transition-state theory on r²SCAN+rVV10 predicts that the reaction O-H* + SiH2I2 → O-SiHI2* + H2 on SiOCH model surface of methylated a-SiO2 (2.8 Si-CH3/nm², 1.4 OH/nm²) (1.45 nm² surface unit cell, gas-phase pressure of 10 Pa) (remark: this method missed its lab check on sticking probabilities; one patch of a glass that a learned potential made; the slab may have a lower form; with estimated vibrations) has a log10 of the net rate per site in s⁻¹, ignoring competing reactions (150 °C) of -12.3, a log10 of the net rate per site in s⁻¹, ignoring competing reactions (250 °C) of -10.3, a log10 of the net rate per site in s⁻¹, ignoring competing reactions (350 °C) of -8.9 and a log10 of the net rate per site in s⁻¹, ignoring competing reactions (450 °C) of -7.9.

transition-state theory on HSE06-D3(BJ)//r²SCAN+rVV10 gives the reaction N-H* + Hf(NO3)4 → N-Hf(NO3)3* + HNO3 at a full inhibitor layer of acetic acid (bound by AcOH + NH2* → C2H3O2* + NH3; 4.3 per nm²) on amorphous Si3N4 surface with 4.3 NH2 nm⁻² and 4.3 NH nm⁻² (1.16 nm² surface unit cell, gas-phase pressure of 10 Pa) (remark: not checked against measurements; from a constrained structure, not a true saddle; its edge-sharing tetrahedra may be unusually reactive; one patch of a glass that a learned potential made; the slab has a lower form; with estimated vibrations) a log10 of the net rate per site in s⁻¹, ignoring competing reactions (150 °C) of -13.4, a log10 of the net rate per site in s⁻¹, ignoring competing reactions (250 °C) of -11.5 and a log10 of the net rate per site in s⁻¹, ignoring competing reactions (350 °C) of -10.3.

transition-state theory on optB88-vdW//r²SCAN+rVV10 predicts that the reaction CH3S* + H2 → MeSH + H* at a full inhibitor layer of methanethiol (bound by MeSH + OH* → CH3S* + H2O; 4.5 per nm²) on amorphous Al2O3 with 7.2 OH per nm² (1.11 nm² cell, gas at 10 Pa) (remark: r2SCAN+rVV10 missed its lab check on layers' densities and losses; one patch of a glass that a learned potential made; the slab has a lower form) has a log10 of the net rate per site in s⁻¹, ignoring competing reactions (150 °C) of -15.6, a log10 of the net rate per site in s⁻¹, ignoring competing reactions (250 °C) of -12.1, a log10 of the net rate per site in s⁻¹, ignoring competing reactions (350 °C) of -9.8 and a log10 of the net rate per site in s⁻¹, ignoring competing reactions (450 °C) of -8.1.